At the transition-state theory on rev-vdW-DF2//r²SCAN+rVV10 (no better than guessing on published processes) level, the initial uptake of MoOF4 with no inhibitor on clean Cu(111) vs. amorphous SiO₂ with 4.1 OH/nm² (under 10 Pa of precursor) (remark: this method missed its lab check on sticking probabilities; first steps on ideal surfaces, not a film's selectivity; one patch of a glass that a learned potential made; the limits are for a further step that takes 1 s or no time; the slab has a lower form; this approach missed its lab check on selectivity; uptake on Cu(111) may be too low) shows a lower limit of log10 of the uptake-rate ratio Cu(111)/SiO₂ at 250 °C of -16.8, a lower limit of log10 of the uptake-rate ratio Cu(111)/SiO₂ at 400 °C of -15.6, a lower limit of log10 of the uptake-rate ratio Cu(111)/SiO₂ at 550 °C of -14.8, an upper limit of log10 of the uptake rate on Cu(111) over that on SiO₂ at 250 °C of -5.8, an upper limit of log10 of the uptake rate on Cu(111) over that on SiO₂ at 400 °C of -4.3 and an upper limit of log10 of the uptake rate on Cu(111) over that on SiO₂ at 550 °C of -3.3.